Relaxed structures from a DFT study of interstitial H in amorphous In-Ga-Sn oxide (In:Ga:Sn = 1:1:1)

They can include metastable forms and reference structures, such as a clean host or a free molecule. Learned potentials proposed many of the starting structures, and made any amorphous part.

A periodic cell (Ga19HIn19O95Sn19, charge +1), relaxed in r2SCAN:
153
Lattice="12.4358 0 0 0 12.4358 0 0 0 12.4358" pbc="T T T"
In 8.177 10.508 0.041
O 8.1 2.328 0.088
O 1.149 2.099 0.215
O 10.782 9.811 0.205
In 2.088 3.988 0.318
O 0.7 11.922 0.417
O 6.741 9.011 0.638
Ga 2.46 10.68 0.566
O 0.098 4.817 0.685
O 6.097 11.516 0.749
O 8.83 12.388 0.678
O 2.197 6.339 0.802
O 3.876 9.445 0.765
O 5.079 7.018 0.901
O 9.621 7.552 0.854
Sn 6.78 1.035 0.972
O 10.834 1.81 1.067
O 6.386 4.56 1.127
H 9.807 6.622 1.113
Ga 7.623 7.474 1.065
O 12.423 7.738 1.353
O 5.097 1.884 1.559
Sn 0.159 0.916 1.749
Sn 11.076 3.853 1.683
O 9.302 4.888 1.651
Sn 10.897 8.891 2.035
Ga 0.699 6.225 2.172
O 2.908 3.817 2.313
O 9.109 9.963 2.317
In 5.125 10.286 2.276
O 2.231 10.781 2.405
Sn 5.104 3.537 2.54
In 3.861 6.865 2.53
O 7.32 0.484 2.817
O 1.881 1.085 2.782
O 12.394 2.732 2.765
O 7.663 7.104 2.855
O 11.469 12.014 2.926
In 9.336 12.157 2.905
O 11.82 5.292 3.076
O 7.177 3.349 3.16
Sn 8.042 5.15 3.267
O 5.078 5.367 3.417
O 1.954 6.946 3.422
O 4.004 8.765 3.367
O 12.421 9.246 3.613
Sn 1.718 3.007 3.794
O 10.166 8.013 3.821
Sn 2.087 9.268 3.77
O 6.602 10.074 3.762
O 4.434 11.735 3.755
Ga 2.669 12.244 3.825
Sn 8.355 9.096 4.123
O 9.247 1.367 4.284
Sn 7.151 1.722 4.408
O 5.099 2.502 4.375
O 9.51 4.342 4.391
O 9.284 10.843 4.896
O 1.738 11.041 4.936
In 12.009 11.172 4.916
O 2.916 4.355 4.988
Ga 11.651 8.085 5.018
Ga 5.647 11.143 5.036
O 2.42 1.579 5.15
In 11.419 4.902 5.151
O 7.25 5.467 5.176
Ga 5.392 5.391 5.26
O 0.373 3.364 5.378
O 6.73 0.09 5.536
O 0.139 6.6 5.511
O 11.929 0.733 5.59
In 2.314 6.35 5.648
O 2.223 8.492 5.622
Ga 10.208 1.439 5.807
O 4.505 6.858 5.812
O 7.776 8.594 5.924
Sn 3.921 2.771 6.018
O 11.426 9.496 6.12
O 7.516 2.562 6.204
Sn 8.588 4.323 6.258
O 4.872 10.046 6.285
O 10.002 5.833 6.541
Sn 0.848 1.796 6.687
O 10.235 3.101 6.69
O 5.197 4.209 6.689
In 5.937 8.179 6.737
Ga 8.831 11.121 6.689
Ga 3.02 9.524 6.905
O 4.573 1.15 6.99
O 9.593 0.354 7.156
O 2.356 3.018 7.354
In 6.636 0.953 7.571
O 1.809 0.376 7.699
O 7.395 11.491 7.82
O 2.098 6.168 7.862
O 11.973 11.283 7.895
O 1.324 9.282 8.027
Ga 11.306 9.518 8.045
O 4.122 8.508 8.097
O 8.202 4.488 8.19
O 9.487 10.094 8.17
O 3.219 10.922 8.208
O 12.062 1.994 8.331
Ga 10.353 6.253 8.274
O 6.144 6.471 8.332
O 11.664 7.595 8.256
Ga 3.576 0.463 8.374
Ga 10.544 3.101 8.543
Sn 6.232 4.428 8.508
Ga 1.296 11.155 8.484
Ga 1.042 7.568 8.646
O 6.608 9.139 8.718
In 10.854 0.256 8.878
O 6.099 2.475 8.881
Ga 4.9 10.113 8.871
In 2.246 4.155 8.965
O 11.202 4.737 9.013
In 3.954 6.756 9.111
O 5.121 12.05 9.225
O 4.244 4.672 9.307
Ga 7.936 10.382 9.286
O 9.295 6.836 9.646
O 3.212 1.727 9.846
O 9.741 1.945 9.778
In 7.298 7.418 9.897
O 11.542 9.557 10.023
O 2.092 7.329 10.214
O 0.973 11.794 10.198
In 4.941 2.722 10.637
O 1.323 4.25 10.723
O 6.523 4.395 10.691
O 4.905 9.848 10.743
O 7.391 11.441 10.729
O 5.206 7.165 10.808
O 8.447 9.1 10.819
In 11.804 4.813 11.026
In 10.299 8.174 10.999
O 10.751 12.297 10.979
O 11.935 6.886 11.17
Sn 5.343 11.755 11.245
In 1.966 0.831 11.289
Sn 12.122 10.825 11.466
O 5.89 1.187 11.56
Sn 9.752 1.442 11.817
O 10.246 3.771 11.902
O 4.04 4.094 12.02
O 7.527 6.411 11.986
Sn 1.181 7.58 12.002
O 1.292 9.555 12.022
O 3.414 11.964 12.028
Sn 5.458 5.52 12.058
Ga 5.07 8.579 12.123
In 8.201 4.363 12.216

A periodic cell (Ga19HIn19O95Sn19, charge +1), relaxed in HSE06:
153
Lattice="12.4358 0 0 0 12.4358 0 0 0 12.4358" pbc="T T T"
In 8.149 10.5 0.037
O 8.114 2.294 0.071
O 1.196 2.074 0.217
O 10.797 9.787 0.212
In 2.097 3.966 0.31
O 0.678 11.914 0.417
Ga 2.477 10.65 0.548
O 0.146 4.819 0.682
O 6.751 8.989 0.656
O 6.115 11.514 0.744
O 8.843 12.353 0.684
O 2.198 6.366 0.794
O 3.906 9.443 0.757
O 5.076 6.994 0.89
O 9.61 7.54 0.868
Sn 6.772 1.035 0.978
O 10.87 1.82 0.993
O 6.35 4.518 1.109
H 9.799 6.614 1.117
Ga 7.619 7.436 1.073
O 12.409 7.732 1.351
O 5.112 1.875 1.597
Sn 11.085 3.87 1.628
Sn 0.156 0.923 1.728
O 9.29 4.851 1.698
Sn 10.886 8.871 2.034
Ga 0.701 6.228 2.16
O 2.901 3.788 2.316
O 9.129 9.963 2.348
In 5.154 10.249 2.262
O 2.221 10.74 2.378
In 3.864 6.856 2.517
Sn 5.099 3.534 2.557
O 12.391 2.741 2.72
O 7.354 0.517 2.809
O 1.841 1.067 2.81
O 7.67 7.054 2.853
In 9.332 12.14 2.941
O 11.46 12.053 2.94
O 11.816 5.289 3.048
O 7.169 3.359 3.175
Sn 8.07 5.132 3.308
O 3.996 8.752 3.337
O 5.046 5.358 3.422
O 1.957 6.962 3.402
O 12.429 9.252 3.596
O 4.442 11.707 3.699
Ga 2.673 12.175 3.722
Sn 1.692 3.007 3.792
O 10.169 8.033 3.832
Sn 2.088 9.233 3.754
O 6.611 10.067 3.754
Sn 8.36 9.101 4.143
O 9.236 1.336 4.329
Sn 7.15 1.733 4.411
O 5.095 2.531 4.392
O 9.516 4.327 4.435
O 9.22 10.838 4.925
O 1.762 11.027 4.892
In 12.066 11.199 4.887
O 2.867 4.371 4.991
Ga 11.662 8.124 5.014
Ga 5.638 11.141 5.006
In 11.422 4.929 5.123
O 2.401 1.631 5.161
O 7.253 5.43 5.187
Ga 5.4 5.395 5.258
O 0.334 3.36 5.359
O 6.669 0.116 5.52
O 0.136 6.624 5.48
O 11.941 0.729 5.62
In 2.314 6.361 5.643
O 2.237 8.494 5.609
Ga 10.222 1.441 5.833
O 4.509 6.855 5.812
O 7.747 8.484 5.878
Sn 3.894 2.8 6.016
O 11.447 9.549 6.103
O 7.511 2.558 6.206
O 4.868 10.036 6.249
Sn 8.592 4.312 6.288
O 10.021 5.801 6.559
Sn 0.863 1.812 6.683
O 10.204 3.08 6.743
O 5.175 4.22 6.689
In 5.925 8.183 6.729
Ga 8.853 11.159 6.717
Ga 3.034 9.529 6.893
O 4.549 1.193 7.005
O 9.642 0.354 7.193
O 2.34 3.044 7.373
In 6.603 0.98 7.549
O 1.804 0.384 7.703
O 7.41 11.545 7.825
O 2.091 6.197 7.854
O 11.977 11.277 7.94
O 1.354 9.296 8.014
Ga 11.287 9.534 8.042
O 4.128 8.521 8.098
O 8.15 4.517 8.187
O 11.67 7.619 8.233
O 9.465 10.077 8.161
O 3.231 10.934 8.188
O 12.085 2.007 8.327
Ga 10.365 6.27 8.274
O 6.129 6.487 8.347
Ga 3.572 0.471 8.378
Sn 6.197 4.445 8.508
Ga 1.308 11.158 8.489
Ga 10.581 3.108 8.569
Ga 1.046 7.597 8.637
O 6.605 9.159 8.708
In 10.906 0.282 8.897
O 6.085 2.493 8.877
In 2.227 4.226 8.948
Ga 4.894 10.118 8.885
O 11.191 4.756 9.038
In 3.957 6.785 9.125
O 5.113 12.04 9.238
O 4.222 4.709 9.294
Ga 7.922 10.4 9.278
O 9.297 6.883 9.621
O 9.822 1.965 9.847
O 3.234 1.688 9.869
In 7.301 7.426 9.88
O 11.544 9.546 10.029
O 2.076 7.331 10.21
O 0.983 11.779 10.212
In 4.941 2.715 10.63
O 1.311 4.241 10.707
O 6.504 4.383 10.691
O 7.389 11.446 10.732
O 5.221 7.161 10.813
O 8.434 9.101 10.828
O 4.928 9.848 10.754
In 11.814 4.839 11.034
In 10.29 8.188 10.998
O 10.738 12.246 10.965
O 11.927 6.902 11.178
Sn 5.348 11.756 11.247
In 1.983 0.806 11.292
Sn 12.125 10.807 11.47
O 5.866 1.186 11.584
Sn 9.739 1.355 11.831
O 10.257 3.886 11.968
O 4.026 4.097 11.987
Sn 5.458 5.501 12.049
O 7.525 6.381 11.993
Sn 1.172 7.576 12
O 1.296 9.541 12.02
O 3.422 11.942 12.03
Ga 5.09 8.564 12.123
In 8.191 4.34 12.255

A periodic cell (Ga19HIn19O95Sn19, charge -1), relaxed in r2SCAN:
153
Lattice="12.4358 0 0 0 12.4358 0 0 0 12.4358" pbc="T T T"
O 8.07 2.299 0.005
In 8.182 10.466 0.057
O 1.149 2.13 0.234
O 10.812 9.915 0.258
In 2.091 4.018 0.357
O 0.708 11.959 0.416
O 6.762 8.932 0.635
Ga 2.464 10.673 0.561
O 0.051 4.78 0.715
O 9.649 7.651 0.71
O 6.117 11.47 0.743
O 8.818 12.381 0.661
O 2.177 6.266 0.847
O 3.894 9.459 0.759
O 4.936 6.99 0.854
Sn 6.827 0.985 0.956
O 10.816 1.819 1.036
Ga 7.838 7.462 1.017
O 6.33 4.503 1.094
O 0.022 7.701 1.393
O 5.168 1.791 1.602
Sn 10.991 3.879 1.716
O 9.147 4.691 1.659
Sn 0.129 0.961 1.757
Sn 10.823 8.773 1.967
O 3.083 3.664 2.257
Ga 0.64 6.143 2.283
O 9.077 9.966 2.316
In 5.127 10.282 2.28
O 2.238 10.786 2.396
Sn 5.125 3.487 2.525
In 3.856 6.865 2.565
O 7.342 0.453 2.826
O 1.84 1.123 2.79
O 12.291 2.742 2.815
O 7.693 7.098 2.823
In 9.341 12.136 2.907
O 11.459 12.063 2.941
O 11.465 5.453 3.02
O 7.158 3.334 3.177
H 1.295 4.841 3.181
Sn 8.009 5.149 3.282
O 5.107 5.367 3.394
O 1.943 7.106 3.427
O 4.021 8.787 3.381
O 12.405 9.28 3.611
Sn 1.699 3.153 3.76
O 10.144 8.038 3.834
Sn 2.076 9.262 3.764
O 6.586 10.077 3.777
O 4.421 11.746 3.752
Ga 2.649 12.251 3.762
Sn 8.34 9.096 4.111
O 9.239 1.357 4.292
Sn 7.143 1.706 4.409
O 5.105 2.486 4.398
O 9.446 4.31 4.429
O 9.269 10.836 4.898
O 1.739 11.071 4.913
In 12.017 11.186 4.886
O 3.022 4.436 5.044
Ga 11.651 8.131 4.995
Ga 5.621 11.142 5.038
O 2.388 1.688 5.128
In 11.369 4.933 5.095
Ga 5.324 5.367 5.248
O 7.204 5.464 5.192
O 0.371 3.452 5.422
O 6.714 0.078 5.544
O 0.121 6.618 5.452
O 11.929 0.749 5.601
O 2.209 8.53 5.649
In 2.288 6.388 5.668
Ga 10.204 1.45 5.807
O 4.494 6.868 5.821
O 7.765 8.58 5.911
Sn 3.916 2.784 6.025
O 11.441 9.522 6.133
O 7.512 2.535 6.217
Sn 8.552 4.321 6.278
O 4.871 10.053 6.309
O 9.986 5.827 6.559
Sn 0.851 1.841 6.665
O 10.208 3.099 6.707
O 5.224 4.193 6.701
In 5.936 8.163 6.735
Ga 8.835 11.117 6.689
Ga 3.013 9.532 6.932
O 4.551 1.142 6.987
O 9.607 0.341 7.145
O 2.363 3.03 7.386
In 6.617 0.948 7.572
O 1.795 0.386 7.672
O 7.411 11.503 7.835
O 2.066 6.202 7.891
O 11.965 11.279 7.932
O 4.117 8.515 8.108
O 1.324 9.291 8.081
Ga 11.298 9.515 8.068
O 8.179 4.482 8.21
O 11.672 7.601 8.246
O 9.479 10.073 8.155
O 3.212 10.935 8.217
O 12.073 2.013 8.327
Ga 10.364 6.261 8.285
O 6.149 6.478 8.327
Ga 3.559 0.466 8.379
Ga 10.556 3.12 8.543
Sn 6.208 4.431 8.519
Ga 1.292 11.174 8.491
Ga 1.03 7.589 8.729
O 6.61 9.14 8.703
In 10.859 0.281 8.866
O 6.07 2.468 8.879
Ga 4.915 10.114 8.865
In 2.208 4.204 8.972
O 11.218 4.749 9.027
In 3.952 6.774 9.133
O 5.126 12.041 9.219
O 4.218 4.694 9.276
Ga 7.944 10.373 9.294
O 9.73 1.949 9.744
O 9.31 6.834 9.662
O 3.207 1.692 9.86
In 7.308 7.411 9.899
O 11.507 9.544 10.057
O 0.996 11.791 10.214
O 2.122 7.339 10.268
In 4.931 2.701 10.641
O 1.305 4.253 10.74
O 6.49 4.383 10.674
O 4.909 9.831 10.741
O 7.393 11.434 10.739
O 5.236 7.166 10.793
O 8.443 9.107 10.783
O 10.774 12.326 10.962
In 11.788 4.826 11.067
O 11.99 6.897 11.131
In 10.285 8.146 11.094
Sn 5.345 11.732 11.245
In 1.963 0.838 11.329
Sn 12.129 10.832 11.475
O 5.865 1.161 11.565
Sn 9.756 1.46 11.788
O 10.208 3.762 11.853
O 4.006 4.094 11.953
O 7.498 6.378 11.977
O 1.291 9.54 12.045
O 3.419 11.957 12.031
Sn 5.436 5.513 12.057
Sn 1.194 7.551 12.074
Ga 5.096 8.557 12.141
In 8.175 4.348 12.206

A periodic cell (Ga19HIn19O95Sn19, charge -1), relaxed in HSE06:
153
Lattice="12.4358 0 0 0 12.4358 0 0 0 12.4358" pbc="T T T"
In 8.153 10.451 0.056
O 1.202 2.111 0.234
In 2.106 4.005 0.349
O 10.837 9.896 0.264
O 0.686 11.958 0.405
Ga 2.489 10.639 0.533
O 0.116 4.795 0.721
O 9.639 7.661 0.708
O 6.77 8.913 0.656
O 3.923 9.447 0.747
O 6.13 11.467 0.74
O 8.816 12.343 0.667
O 2.192 6.295 0.831
O 4.946 6.966 0.847
O 10.857 1.819 0.938
Sn 6.82 0.984 0.968
Ga 7.839 7.428 1.028
O 6.296 4.457 1.082
O 0.015 7.705 1.388
O 5.183 1.781 1.646
Sn 10.992 3.902 1.633
Sn 0.125 0.969 1.732
O 9.12 4.64 1.716
Sn 10.816 8.764 1.96
O 3.069 3.646 2.264
Ga 0.634 6.14 2.26
O 9.09 9.963 2.338
In 5.159 10.233 2.263
O 2.226 10.741 2.357
Sn 5.111 3.483 2.546
In 3.847 6.846 2.542
O 12.28 2.755 2.749
O 7.377 0.484 2.823
O 1.796 1.1 2.82
O 7.715 7.059 2.829
O 11.457 5.443 2.982
In 9.331 12.108 2.965
O 11.445 12.095 2.95
O 7.138 3.343 3.204
H 1.287 4.846 3.211
Sn 8.028 5.13 3.326
O 4.012 8.764 3.345
O 5.076 5.36 3.401
O 1.943 7.099 3.406
O 12.425 9.292 3.601
Sn 2.082 9.231 3.746
O 4.431 11.71 3.687
Ga 2.66 12.182 3.651
Sn 1.664 3.161 3.759
O 10.159 8.063 3.834
O 6.595 10.062 3.766
Sn 8.342 9.085 4.122
O 9.223 1.325 4.346
Sn 7.135 1.716 4.417
O 5.091 2.509 4.417
O 9.45 4.299 4.474
O 9.196 10.825 4.922
O 1.774 11.059 4.865
In 12.082 11.215 4.856
Ga 11.666 8.172 4.99
Ga 5.612 11.134 5.004
O 2.36 1.755 5.137
O 2.985 4.46 5.059
In 11.367 4.966 5.059
O 7.204 5.43 5.205
Ga 5.328 5.374 5.252
O 0.317 3.446 5.403
O 0.115 6.643 5.427
O 6.649 0.1 5.528
O 11.938 0.745 5.627
O 2.224 8.531 5.633
In 2.287 6.398 5.661
Ga 10.215 1.451 5.838
O 4.5 6.87 5.827
O 7.742 8.476 5.866
Sn 3.887 2.817 6.027
O 11.457 9.577 6.113
O 7.499 2.531 6.223
Sn 8.555 4.309 6.309
O 4.867 10.04 6.269
O 10.001 5.797 6.577
Sn 0.859 1.86 6.66
O 5.203 4.205 6.707
In 5.928 8.167 6.729
Ga 8.851 11.149 6.714
O 10.169 3.073 6.768
Ga 3.031 9.536 6.916
O 4.524 1.187 7.002
O 9.652 0.337 7.183
O 2.341 3.056 7.406
In 6.581 0.972 7.551
O 1.788 0.396 7.672
O 7.424 11.555 7.841
O 2.059 6.231 7.881
O 11.969 11.271 7.973
O 4.124 8.531 8.111
O 1.356 9.305 8.064
Ga 11.278 9.529 8.065
O 9.457 10.057 8.146
O 8.132 4.505 8.211
O 11.68 7.624 8.222
O 3.224 10.949 8.194
O 12.089 2.023 8.323
Ga 10.375 6.278 8.284
O 6.139 6.494 8.342
Ga 3.552 0.476 8.382
Sn 6.177 4.447 8.523
Ga 1.303 11.177 8.489
Ga 10.588 3.128 8.574
Ga 1.035 7.619 8.716
O 6.608 9.162 8.692
In 10.907 0.303 8.881
O 6.057 2.484 8.879
Ga 4.91 10.12 8.881
In 2.195 4.271 8.956
O 11.205 4.768 9.053
In 3.957 6.805 9.146
O 5.118 12.034 9.233
O 4.2 4.736 9.267
Ga 7.932 10.39 9.289
O 9.313 6.881 9.639
O 9.822 1.973 9.835
O 3.228 1.657 9.883
In 7.313 7.417 9.883
O 11.51 9.527 10.062
O 1.001 11.783 10.219
O 2.11 7.345 10.259
In 4.933 2.693 10.639
O 1.3 4.254 10.723
O 6.476 4.372 10.677
O 7.396 11.441 10.744
O 5.254 7.161 10.798
O 8.427 9.11 10.789
O 4.937 9.832 10.752
O 10.738 12.242 10.936
In 11.808 4.86 11.072
O 11.986 6.918 11.141
In 10.274 8.157 11.099
Sn 5.354 11.735 11.247
In 1.977 0.814 11.332
Sn 12.136 10.81 11.472
O 5.848 1.162 11.593
Sn 9.728 1.33 11.807
O 4 4.095 11.926
O 10.234 3.923 11.962
O 7.498 6.348 11.99
O 1.302 9.529 12.033
O 3.428 11.935 12.027
Sn 5.442 5.494 12.052
Sn 1.189 7.55 12.07
Ga 5.118 8.537 12.139
In 8.168 4.324 12.254
O 8.094 2.265 12.433

A periodic cell (Ga19HIn19O95Sn19, charge +1), relaxed in r2SCAN:
153
Lattice="12.4358 0 0 0 12.4358 0 0 0 12.4358" pbc="T T T"
In 8.113 10.454 0.046
O 8.155 2.281 0.106
O 1.181 2.067 0.246
O 10.842 9.743 0.214
In 2.055 3.978 0.29
O 0.678 11.879 0.366
O 10.907 1.632 0.634
O 0 4.716 0.634
Ga 2.451 10.683 0.558
O 2.155 6.202 0.66
O 6.76 8.952 0.663
O 6.101 11.545 0.718
O 8.793 12.296 0.707
O 9.667 7.449 0.818
O 3.914 9.528 0.833
Sn 6.754 1.067 0.983
O 4.934 7.029 0.992
Ga 7.802 7.482 1.025
O 6.367 4.482 1.083
Sn 10.992 3.569 1.299
H 9.709 5.869 1.374
O 0.05 7.609 1.426
O 5.058 1.819 1.619
Sn 0.101 0.835 1.717
O 9.418 4.955 1.718
Sn 10.863 8.723 1.98
Ga 1.07 6.264 2.233
O 2.925 3.78 2.294
O 9.096 9.889 2.301
In 5.083 10.545 2.302
O 2.248 10.877 2.394
Sn 5.032 3.519 2.518
O 12.022 2.604 2.712
O 7.294 0.483 2.816
O 1.718 1.181 2.833
O 7.607 7.079 2.831
O 11.401 11.986 2.895
In 9.279 12.083 2.945
In 4.387 7.157 2.988
O 7.239 3.326 3.104
O 0.425 4.965 3.324
Sn 7.982 5.155 3.325
O 5.269 5.314 3.434
O 2.269 7.186 3.355
O 4.134 9.099 3.537
O 12.433 9.254 3.596
Sn 1.516 3.2 3.719
O 10.159 7.941 3.808
Sn 2.122 9.366 3.761
O 6.618 10.177 3.754
O 4.41 11.919 3.832
Ga 2.626 12.42 3.911
Sn 8.33 9.094 4.09
O 9.231 1.357 4.267
Sn 7.153 1.743 4.407
O 5.135 2.594 4.397
O 9.561 4.427 4.373
O 9.264 10.822 4.875
O 1.718 11.106 4.922
In 11.994 11.149 4.87
O 2.894 4.406 4.985
Ga 11.644 8.126 4.985
O 2.392 1.635 5.109
In 11.482 4.927 5.094
Ga 5.621 11.181 5.058
O 7.282 5.454 5.247
Ga 5.43 5.319 5.297
O 0.287 3.29 5.401
O 0.152 6.651 5.432
O 6.739 0.116 5.547
O 4.605 6.931 5.513
O 11.919 0.686 5.58
In 2.309 6.399 5.571
O 2.255 8.54 5.614
Ga 10.219 1.426 5.769
O 7.768 8.561 5.882
Sn 3.86 2.791 5.985
O 11.382 9.5 6.107
O 7.506 2.604 6.197
Sn 8.646 4.317 6.285
O 4.895 10.087 6.34
O 10.06 5.8 6.551
Sn 0.843 1.748 6.665
O 10.22 3.053 6.71
O 5.117 4.236 6.733
In 5.943 8.19 6.731
Ga 8.81 11.114 6.67
Ga 3.036 9.524 6.934
O 4.556 1.181 6.975
O 9.587 0.333 7.106
O 2.317 2.996 7.349
O 1.823 0.324 7.647
In 6.621 0.965 7.566
O 2.109 6.194 7.797
O 7.398 11.502 7.825
O 11.986 11.218 7.872
O 1.359 9.265 8.026
Ga 11.278 9.474 8.042
O 4.152 8.477 8.08
O 8.18 4.524 8.199
O 11.67 7.559 8.191
O 9.48 10.099 8.157
O 12.058 1.917 8.325
Ga 10.344 6.238 8.291
O 6.1 6.485 8.336
O 3.234 10.904 8.267
Ga 3.58 0.448 8.356
Ga 10.57 3.036 8.55
Sn 6.211 4.439 8.508
Ga 1.297 11.132 8.475
Ga 1.033 7.56 8.623
O 6.628 9.145 8.717
In 10.838 0.175 8.805
O 6.103 2.485 8.89
In 2.193 4.232 8.89
Ga 4.93 10.105 8.883
O 11.182 4.695 9
In 3.942 6.767 9.171
O 5.158 12.054 9.203
O 4.198 4.67 9.301
Ga 7.954 10.402 9.296
O 9.279 6.839 9.65
O 3.211 1.662 9.83
O 9.725 1.864 9.76
In 7.271 7.419 9.917
O 11.545 9.444 10.009
O 2.068 7.282 10.188
O 0.924 11.788 10.173
In 4.873 2.745 10.605
O 1.29 4.166 10.664
O 6.439 4.434 10.673
O 7.453 11.524 10.734
O 8.421 9.106 10.812
O 4.98 9.857 10.774
O 10.593 12.027 10.838
O 5.169 7.183 10.874
In 11.802 4.836 10.99
O 11.937 6.886 11.121
In 10.254 8.124 11.091
Sn 5.336 11.797 11.221
In 1.931 0.822 11.267
Sn 12.122 10.741 11.421
O 5.873 1.237 11.564
Sn 9.564 1.111 11.673
O 10.128 3.933 11.846
O 4.02 4.081 12.024
O 7.474 6.388 11.992
Sn 1.158 7.531 11.995
O 1.319 9.504 12.017
O 3.401 11.96 11.989
In 8.084 4.31 12.055
Sn 5.382 5.557 12.143
Ga 5.069 8.592 12.217

A periodic cell (Ga19HIn19O95Sn19, charge +1), relaxed in HSE06:
153
Lattice="12.4358 0 0 0 12.4358 0 0 0 12.4358" pbc="T T T"
In 8.08 10.45 0.037
O 8.143 2.246 0.07
O 1.2 2.051 0.237
O 10.857 9.735 0.224
In 2.053 3.971 0.277
O 0.666 11.871 0.375
O 10.91 1.642 0.629
O 0.01 4.691 0.616
Ga 2.458 10.656 0.559
O 2.127 6.206 0.663
O 6.772 8.925 0.659
O 6.101 11.54 0.723
O 8.804 12.268 0.693
O 9.658 7.458 0.806
O 3.935 9.519 0.827
Sn 6.744 1.059 0.976
O 6.328 4.439 1.049
O 4.923 7.002 0.963
Ga 7.801 7.441 1.012
Sn 11.004 3.569 1.291
H 9.737 5.838 1.399
O 0.021 7.597 1.433
Sn 0.109 0.842 1.707
O 5.083 1.821 1.651
O 9.481 4.944 1.779
Sn 10.842 8.712 1.974
Ga 1.053 6.268 2.238
O 2.924 3.761 2.286
O 9.108 9.902 2.331
In 5.082 10.521 2.302
O 2.261 10.854 2.387
Sn 5.037 3.526 2.526
O 12.036 2.608 2.686
O 7.34 0.527 2.797
O 1.704 1.179 2.843
O 7.628 7.015 2.803
In 4.346 7.132 2.933
O 11.403 12.017 2.906
In 9.289 12.088 2.951
O 7.245 3.36 3.117
O 0.421 4.959 3.319
Sn 8.045 5.149 3.36
O 5.213 5.319 3.437
O 2.256 7.189 3.35
O 4.133 9.062 3.512
O 0.021 9.265 3.593
Sn 1.514 3.206 3.715
O 6.619 10.188 3.746
O 10.167 7.977 3.813
Sn 2.134 9.363 3.76
O 4.407 11.899 3.81
Ga 2.636 12.423 3.894
Sn 8.336 9.129 4.108
O 9.234 1.341 4.297
Sn 7.165 1.76 4.399
O 5.142 2.614 4.401
O 9.587 4.417 4.416
In 12.037 11.166 4.846
O 9.218 10.835 4.905
O 1.737 11.111 4.902
O 2.859 4.405 4.989
Ga 11.664 8.158 4.978
Ga 5.621 11.187 5.045
O 2.397 1.647 5.104
In 11.502 4.936 5.11
O 7.293 5.425 5.246
Ga 5.444 5.331 5.288
O 0.277 3.278 5.39
O 0.154 6.667 5.415
O 6.699 0.15 5.529
O 11.934 0.679 5.603
In 2.32 6.41 5.575
O 4.592 6.914 5.557
O 2.269 8.547 5.605
Ga 10.238 1.43 5.786
O 7.732 8.464 5.822
Sn 3.853 2.808 5.977
O 11.402 9.54 6.096
O 7.518 2.6 6.19
Sn 8.65 4.312 6.308
O 4.898 10.079 6.315
O 10.076 5.774 6.575
Sn 0.861 1.755 6.66
O 10.207 3.043 6.741
O 5.12 4.235 6.715
In 5.928 8.194 6.722
Ga 8.836 11.158 6.699
Ga 3.048 9.525 6.928
O 4.538 1.206 6.983
O 9.639 0.342 7.139
O 2.316 3.01 7.352
In 6.6 0.996 7.539
O 1.816 0.329 7.657
O 2.094 6.208 7.796
O 7.415 11.558 7.829
O 11.986 11.211 7.921
O 1.38 9.271 8.022
Ga 11.259 9.487 8.046
O 4.154 8.487 8.086
O 9.457 10.083 8.148
O 8.136 4.535 8.193
O 11.67 7.58 8.188
O 3.239 10.911 8.243
O 12.081 1.935 8.319
Ga 10.35 6.254 8.299
O 6.095 6.497 8.345
Ga 3.576 0.452 8.357
Sn 6.179 4.453 8.499
Ga 1.305 11.128 8.483
Ga 10.593 3.04 8.563
Ga 1.032 7.579 8.62
O 6.621 9.164 8.704
In 10.889 0.206 8.829
O 6.081 2.5 8.877
In 2.184 4.26 8.88
Ga 4.92 10.107 8.895
O 11.157 4.705 9.027
In 3.936 6.788 9.179
O 5.139 12.042 9.218
O 4.182 4.702 9.273
Ga 7.935 10.417 9.287
O 9.275 6.872 9.638
O 3.215 1.639 9.847
O 9.779 1.874 9.799
In 7.273 7.43 9.897
O 11.536 9.442 10.025
O 2.052 7.29 10.192
O 0.946 11.765 10.193
In 4.868 2.733 10.593
O 1.273 4.181 10.644
O 6.418 4.416 10.661
O 7.428 11.513 10.737
O 8.409 9.109 10.811
O 4.982 9.851 10.779
O 10.619 12.032 10.842
O 5.18 7.174 10.868
In 11.792 4.841 10.999
O 11.918 6.885 11.136
In 10.242 8.135 11.097
Sn 5.327 11.787 11.225
In 1.946 0.797 11.278
Sn 12.126 10.731 11.431
O 5.831 1.226 11.582
Sn 9.579 1.088 11.687
O 10.108 3.972 11.878
O 3.994 4.09 11.973
In 8.055 4.273 12.036
O 7.47 6.349 11.983
Sn 1.136 7.523 11.997
O 1.312 9.486 12.035
O 3.401 11.934 11.997
Sn 5.376 5.537 12.119
Ga 5.082 8.576 12.212
